First-principles data

Ba2IrGa in R3m by PET-OMAD-S (machine-learned potential) → volume 36.9 Å³ per atom
ScO₂ in #12, lutetium atom occupying a scandium lattice site (Lu_Sc), 1/8 substitution by hybrid DFT (HSE06) (remark: doubtful: it includes the strain energy of another functional's geometry) → substitution energy 0.15 eV